Calculated properties

CoNiSi2 [Pmm2], (110) surface, 6.6 Å film; DFT (LDA); net magnetic moment μ 0.00 μ_B/atom
Mg$_5$ZnO$_6$ [P31m], (10$\bar{1}$0) face, slab thickness = 14.9 Å; DFT-PBE; E$_{surf}$ 1.34 J/m2
TaNb$_3$C$_2$N$_2$ [Pm]; SevenNet-0 (machine-learned potential); K$_0$ 287 GPa
hexagonal close-packed Zn; DFT-PBE; lattice parameter a 2.683 Å; c-axis length 4.819 Å; ρ 7.227 g/cc; mean nearest-neighbor separation 2.683 Å; average distance from Zn to its 12 nearest neighbors 2.774 Å; vs measured: a = 2.665, c = 4.947 Å (293 K), density 7100 kg/m³, or 7.1 g/cm³ (hcp, 293 K)
Si$_2$GeO$_6$ [C2], Al-on-Ge substitution, 1/4 substitution; DFT-PBE; lattice parameter a 8.901 Å; unit-cell parameter b 5.015 Å; c-axis length 5.585 Å; ⟨d⟩ from the doped site to its 4 NNs 1.754 Å; relative change in volume per atom 1.635 %
Al$_2$PAs [P$\bar{4}$m2], neutral interstitial H atom, 32-atom supercell, elemental reference states; DFT-PBEsol; defect formation energy 1.81 eV
Ga$_6$AsP$_2$Sb$_3$ [P31m]; PET-OMat-S (machine-learned potential); longitudinal wave speed c$_L$ in a polycrystal 4.400 km/s; transverse elastic wave velocity in the polycrystal 2.523 km/s; elastic Debye temperature θ$_D$ 282.2 K
Mo$_2$Se$_3$Te [Cm], isolated sheet, 1-layer; DFT-PBE (remark: doubtful: it includes the strain energy of another functional's geometry); formation enthalpy -0.56 eV/atom
SiC [Pmm2], N-on-C substitution (next to 4 C), +2.4% biaxial strain in the (010) plane, 1/16 doping; SevenNet-0 (machine-learned potential); ΔE$_{sub}$ 1.20 eV
Lu$_3$Pt$_3$In$_2$Sn [Amm2]; DFT-PBE; average volume per atom 21.2 Å³/atom
Fe$_5$CoNi$_2$ [Cmm2]; MACE-MPA-0 (machine-learned potential); formation enthalpy 0.02 eV/atom
In3Al3PAs5 [Pmm2], neutral As-on-In antisite (site 2 of 3), 24-atom cell; DFT-PBE; theoretical largest energy gap near the Fermi level 0.352 eV; theoretical electronic gap between occupied and empty levels 0.352 eV
Ga$_2$PAs [P3m1], (11$\bar{2}$0) face, slab thickness = 7.9 Å; DFT-r2SCAN; VBM depth below vacuum 5.60 eV
SnPtTe$_4$ [C2/m], (100) face, slab thickness = 5.5 Å; DFT-r2SCAN; VBM depth below vacuum 5.17 eV
Sr$_2$CuO$_3$ [Immm], neutral Sr vacancy, 30-atom host supercell; DFT-PBE (remark: doubtful: the average over energy may be far from the value at the Fermi level itself, and can even change the other way); D(E) averaged from about 0.4 eV below to about 0.4 eV above E$_F$ 0.182 states/eV per atom
SnPb3S2Se2, sheet; WC (remark: doubtful: it includes the strain energy of another functional's geometry); mixing enthalpy ΔH$_{mix}$ with respect to Sn$_2$SSe and Pb$_2$SSe in the same 2D structure 4.103 meV/atom
MgLaTl [P$\bar{6}$2m]; WC; theoretical band gap 0.00 eV
Ga$_2$AlN$_3$ [P3m1], Sn-on-Al substitution (site 2 of 2), x_Sn = 25%; DFT-PBE (remark: doubtful); total spin magnetic moment of the cell 0.156 μB; largest single-site spin moment (m$_{max}$) 0.041 μB
MoCrSi$_2$ [P2$_1$], (001) face, slab thickness = 9.4 Å; RPBE (remark: doubtful); work function φ 3.70 eV
Hf$_3$TiO$_8$ [I$\bar{4}$2m]; PBE+U (remark: doubtful: it includes the strain energy of another functional's geometry); excess enthalpy over a mechanical mixture of P42/nmc HfO$_2$ and P42/nmc TiO$_2$ -29.78 meV/atom
TaSe$_2$, neutral Ta vacancy in a sheet, 36-atom simulation cell, Se-rich chemical potentials; DFT-r2SCAN (remark: doubtful); defect formation energy -0.04 eV
W$_2$SeTe$_3$ [P3m1], I-on-Te substitution (site 2 of 3), 1/12 substitution; r2SCAN+rVV10 (remark: doubtful: it includes the strain energy of another functional's geometry); ΔE$_{sub}$ 1.21 eV
rhombohedral KNbO3 [R3m]; DFT-HSE06; theoretical largest energy gap near the Fermi level 3.784 eV; theoretical electronic gap between occupied and empty levels 3.784 eV
NbWMo$_2$Se$_8$ [Pmm2], Sb-on-Se substitution (site 1 of 4), 1/16 substitution; r2SCAN+D3(BJ); lattice parameter a 3.321 Å; unit-cell parameter b 13.15 Å; c-axis length 5.779 Å; ⟨d⟩ from the doped site to its 3 NNs 2.831 Å; relative change in volume per atom 1.112 %
BaCuP [P63/mmc], (11-20) surface, 4.2 Å film; PW91; VBM depth below vacuum 2.44 eV
HfZrSe$_2$Te$_2$ [Pm], isolated sheet, 3-layer; PBE+D3(BJ); mean nearest-neighbor separation 2.734 Å; thickness d from the bottommost to the topmost atom 16.16 Å; average spacing between neighboring layers 6.377 Å
RbAsF6 [R-3], (11-20) surface, 3.8 Å film; HSE06@PBE; VBM depth below vacuum 11.02 eV
Pb$_2$FeTaO$_6$ [Fm$\bar{3}$m], neutral antisite Fe on the Ta sublattice, 40-atom host supercell; DFT-r2SCAN (remark: not the ground state); average outward breathing displacement of the defect's nearest neighbours -0.067 Å; greatest distance moved by any host atom 0.087 Å
Ta$_3$CN$_2$ [Cm], O-on-N substitution (site 1 of 2), 1/12 substitution; DFT-r2SCAN; ΔE$_{sub}$ -1.75 eV
TaSn$_2$S$_5$Se [Cm], isolated sheet, 2-layer; PBE+D3(BJ); work function φ 5.76 eV
NbMo3S5Se3 [P3m1], neutral Se-on-S antisite (site 3 of 5), 36-atom cell; SCAN; D(E) averaged from about 0.4 eV below to about 0.4 eV above E$_F$ 0.191 states/eV per atom
β-ZrNCl, isolated sheet, 2-layer; DFT (LDA); hole effective mass (harmonic mean over directions) 1.570 m_e